DFT results

* (010) La₂PtSi₂ surface (C2/m), 6.4 Å thin film: HSE06 density of states N(E) averaged over approximately E_F ± 0.2 eV 0.580 states/eV per atom
* Rh₃Sn₄, (100) slab, ≈12 Å thick, Rh → Cu substitution at the outermost Rh sites: r2SCAN density of states N(E) averaged over approximately E_F ± 0.2 eV 0.516 states/eV per atom
* (101̄0) YAu₄Zn₃ surface (R3̄m), 6.4 Å thin film: PBEsol density of states N(E) averaged over approximately E_F ± 0.2 eV 0.404 states/eV per atom
* Pd6SiSb2 (P-62m), (10-10) surface, 6.0 Å film: HSE06 density of states N(E) averaged over approximately E_F ± 0.2 eV 0.426 states/eV per atom
* barium vanadium trisulfide (C222₁): r2SCAN+D3(BJ) density of states N(E) averaged over approximately E_F ± 0.2 eV 0.341 states/eV per atom, spin polarization near the Fermi level 78.32 %, highest spin moment of any atom 1.020 Bohr magnetons
* TaW2Mo (Fm-3m), (110) surface, 9.0 Å film: r2SCAN+SOC (remark: doubtful) density of states N(E) averaged over approximately E_F ± 0.2 eV 0.641 states/eV per atom
* (100) Ni₂AuZn surface (I4̄m2), 7.5 Å thin film: MGGAC density of states N(E) averaged over approximately E_F ± 0.2 eV 1.073 states/eV per atom
* BaMo₃Te₃, (0001) slab, around 11 Å in thickness: PBEsol density of states N(E) averaged over approximately E_F ± 0.2 eV 0.587 states/eV per atom
* (110) ordered Sr₁.₅Ca₀.₅Zn surface (P4mm), 8.1 Å thin film: r2SCAN+SOC (remark: doubtful) density of states N(E) averaged over approximately E_F ± 0.2 eV 0.910 states/eV per atom
* (100) Sc₅AsSe₅ surface (C2/m), 5.7 Å thin film: r2SCAN+D3(BJ)-ATM+SOC density of states N(E) averaged over approximately E_F ± 0.2 eV 0.413 states/eV per atom
* Sc₄GaC₂Bi (P6̄m2): BEEF-vdW density of states N(E) averaged over approximately E_F ± 0.2 eV 0.353 states/eV per atom
* MoPt₆Ni₅, (001) slab, ~11 Å slab cut parallel to the {110} planes of the tetragonal parent structure: LDA density of states N(E) averaged over approximately E_F ± 0.2 eV 1.310 states/eV per atom, spin polarization near the Fermi level -27.60 %, highest spin moment of any atom 0.444 Bohr magnetons
* (100) GdCo₂B₂C surface (I4/mmm), 3.5 Å thin film: r2SCAN density of states N(E) averaged over approximately E_F ± 0.2 eV 0.413 states/eV per atom, spin polarization near the Fermi level -2.96 %, highest spin moment of any atom 6.770 Bohr magnetons
* Sr2IrGe (Amm2), (110) surface, 9.5 Å film: PBEsol density of states N(E) averaged over approximately E_F ± 0.2 eV 0.598 states/eV per atom
* (100) Mn₃Ga₂Al surface (Cmmm), 3.8 Å thin film: r2SCAN density of states N(E) averaged over approximately E_F ± 0.2 eV 0.537 states/eV per atom, spin polarization near the Fermi level -27.31 %, highest spin moment of any atom 3.988 Bohr magnetons
* (010) Pd₃Ag₂Sn surface (Cmmm), 12.3 Å thin film: vdW-DF density of states N(E) averaged over approximately E_F ± 0.2 eV 0.257 states/eV per atom
* (010) TaRhGe surface (Pnma), 7.7 Å thin film: WC density of states N(E) averaged over approximately E_F ± 0.2 eV 0.787 states/eV per atom
* Ru3GeSi2 (P4/mmm), (110) surface, 6.2 Å film: PBEsol density of states N(E) averaged over approximately E_F ± 0.2 eV 0.670 states/eV per atom
* (110) Sc₃Rh surface (Pnma), 7.8 Å thin film: r2SCAN+D3(BJ) density of states N(E) averaged over approximately E_F ± 0.2 eV 1.258 states/eV per atom
* (110) YScZnIn surface (F4̄3m), 10.0 Å thin film: HSE06 density of states N(E) averaged over approximately E_F ± 0.2 eV 0.640 states/eV per atom
* LaRhGe₂ (Cmcm): HISS density of states N(E) averaged over approximately E_F ± 0.2 eV 0.367 states/eV per atom
* ScIrGa (P-62m), (10-10) surface, 12.1 Å film: vdW-DF-C09 density of states N(E) averaged over approximately E_F ± 0.2 eV 0.678 states/eV per atom
* chromium diboride (R3̄m): HSE06 density of states N(E) averaged over approximately E_F ± 0.2 eV 0.222 states/eV per atom
* (010) Ag₂AsSe₃ surface (Imm2), 18.0 Å thin film: PBEsol density of states N(E) averaged over approximately E_F ± 0.2 eV 0.433 states/eV per atom
* (100) BaMg₂AgGa surface (I4mm), 4.7 Å thin film: optB88-vdW (remark: doubtful) density of states N(E) averaged over approximately E_F ± 0.2 eV 0.762 states/eV per atom
* Pt2Pd (I4/mmm): LDA density of states N(E) averaged over approximately E_F ± 0.2 eV 1.941 states/eV per atom, ⟨v_F⟩ 3.338 10⁵ m/s
* (010) Rh₅Sn surface (C2/m), 7.8 Å thin film: PBEsol density of states N(E) averaged over approximately E_F ± 0.2 eV 1.655 states/eV per atom
* (101̄0) LaPdAg₂In₄ surface (R3̄m), 4.0 Å thin film: r2SCAN density of states N(E) averaged over approximately E_F ± 0.2 eV 0.792 states/eV per atom
* (010) La₅Sn₂Ge surface (Pbam), 19.0 Å thin film: mBEEF density of states N(E) averaged over approximately E_F ± 0.2 eV 0.986 states/eV per atom
* PdBr₃ (C2/m), two-dimensional (2D) nanosheet, 1-layer-thick film: rVV10 (remark: doubtful: the average over energy may be far from the value at the Fermi level itself, and can even change the other way) density of states N(E) averaged over approximately E_F ± 0.2 eV 1.658 states/eV per atom
* La₂RuPd (Fm3̄m): HSE06 density of states N(E) averaged over approximately E_F ± 0.2 eV 0.488 states/eV per atom, ⟨v_F⟩ 4.756 10⁵ m/s
* In2GaSb3 (C2/m), (001) surface, 16.8 Å film: HSE06 density of states N(E) averaged over approximately E_F ± 0.2 eV 0.399 states/eV per atom